Simulation summary

a free-standing (101) film of 3 cation layers cut from non-polar orthorhombic (Pbcn) ZrO2, indexed on a 5.0 × 5.6 × 5.2 Å cell, bare by r2SCAN on r2SCAN+rVV10 geometries (remark: not checked against measurements) -> polymorph energy of the bulk from which the slab was cut, measured from the monoclinic (P21/c) bulk 125.9 meV per cation
free-standing HfO₂ slab (parent phase: polar orthorhombic Pca21, orientation: (001), cation layers: 6), polar axis c, with 2 × (OH⁻ added on the positive face and H⁺ added on the negative face) per 26 Å² cell, faces named by its polarization as cut by HSE06 on r2SCAN+rVV10 geometries (remark: not checked against measurements) -> polymorph energy of the bulk from which the slab was cut, measured from the monoclinic (P21/c) bulk 72.4 meV per cation
free-standing (110) slab of nonpolar orthorhombic (Pbcn) Hf₀.₅Zr₀.₅O₂ with 2 cation layers, indices based on a 5.0 × 5.7 × 5.2 Å unit cell, layered Hf/Zr ordering, bare surfaces by one-shot HSE06 on r2SCAN+rVV10 orbitals and geometries (remark: not checked against measurements) -> polymorph energy of the bulk from which the slab was cut, measured from the monoclinic (P21/c) bulk 82.6 meV per cation